When C2BiSbO6 (R3m) is calculated with optPBE-vdW (remark: doubtful: the cell and its end members may not have kept one structure), the energy of mixing from CBiO3 and CSbO3 in the R-3m structure is 0.504 meV/atom.